Crystal & Case & Functional & Remark & Average length of the bonds undergoing the stretching vibration [angstrom] \\
\hline
(101)-oriented alpha-cristobalite SiO$_{2}$ with 4.9 Q3 Si-OH surface sites per nm² & band of the O-H stretch of weakly hydrogen-bonded OH bonded to Al and Si (one mode per cell) at the reacting site before the step Al-O-H* + Hf(NMe2)4 → Al-O-Hf(NMe2)3* + HNMe2 (earlier: AlMe3 monomer binds at O-H and loses Me as CH4, then H2O replaces the grafted group's Me with OH, releasing CH4 (twice)), A$_{cell}$ = 1.6 nm² & rev-vdW-DF2 & - & 0.989 \\
Si(100)-(2×1)-H phase with all dimers doubly occupied as H–Si–Si–H & band of the C-C stretch of CH3 bonded to C (mixed with the rock of CH3 bonded to C; bend of CH bonded to two C and Ru; the lower in wavenumber of 2 such; one mode per cell) at the reacting site after the step Si-H* + Ru(EtCp)(dmpd) → Si-Ru(EtCp)* + Hdmpd (dmpd = 2,4-dimethylpentadienyl), A$_{cell}$ = 1.2 nm² & PBEsol & the product may have lower forms & 1.519 \\
β-Si$_{3}$N$_{4}$(0001) with NH$_{2}$ and NH coverages of 6.0 and 6.0 nm⁻² & band of the antisymmetric N-H stretch of weakly hydrogen-bonded NH2 bonded to Si (one mode per cell) at the reacting site before the step N-HfCl(NH2)2* + NH3 → N-Hf(NH2)3* + HCl (earlier: HfCl4 binds at N-H and loses Cl as HCl, then NH3 replaces the grafted group's Cl with NH2, releasing HCl (twice)), A$_{cell}$ = 1.5 nm² & PBEsol & - & 1.023 \\